crystal & symmetry & theory & result \\
\hline
TiCsAt$_{3}$ & P6$_{3}$/mmc & r²SCAN+rVV10 & absolute local spin moment on Ti including SOC 1.61 μ_B \\
PuK$_{3}$I$_{6}$ & P2$_{1}$/c & r²SCAN+U & absolute local spin moment on Pu including SOC 4.76 μ_B; total spin magnetic moment with spin-orbit coupling 4.86 μB per formula unit \\
EuRb$_{4}$I$_{6}$ & R$\bar{3}$c & r²SCAN+rVV10 & absolute local spin moment on Eu including SOC 6.90 μ_B; total spin magnetic moment with spin-orbit coupling 6.98 μB per formula unit \\
U2HfS6 & C2/m & r²SCAN+rVV10 & absolute local spin moment on U including SOC 1.76 μ_B; total spin magnetic moment with spin-orbit coupling 3.77 μB per formula unit \\
Cu$_{2}$BiGdO$_{2}$S$_{2}$ & P4mm & r²SCAN & absolute local spin moment on Gd including SOC 6.83 μ_B \\
VU$_{2}$Na$_{3}$Se$_{6}$ & C2/m & r²SCAN & absolute local spin moment on U including SOC 2.25 μ_B; absolute local spin moment on V including SOC 2.52 μ_B; total spin magnetic moment with spin-orbit coupling 7.77 μB per formula unit \\
SnPdF$_{6}$ & R$\bar{3}$ & r²SCAN & absolute local spin moment on Pd including SOC 1.45 μ_B \\
Al$_{2}$IrCr$_{2}$B$_{2}$ & Cmmm & r²SCAN & absolute local spin moment on Cr including SOC 0.40 μ_B; total spin magnetic moment with spin-orbit coupling 0.77 μB per formula unit \\
Pd2Pt9Au & P4/mmm & r²SCAN & absolute local spin moment on Pd including SOC 0.00 μ_B; absolute local spin moment on Pt including SOC 0.00 μ_B; total spin magnetic moment with spin-orbit coupling 0.00 μB per formula unit \\
Np$_{4}$Sc$_{4}$O$_{11}$ & Pm & r²SCAN & absolute local spin moment on Np including SOC 3.19 μ_B \\
MnSn2I6 & P-31m & r²SCAN+U+rVV10 & absolute local spin moment on Mn including SOC 4.64 μ_B \\
PuBeRbSe$_{3}$ & P2$_{1}$/m & r²SCAN+rVV10 & absolute local spin moment on Pu including SOC 4.64 μ_B; total spin magnetic moment with spin-orbit coupling 4.86 μB per formula unit \\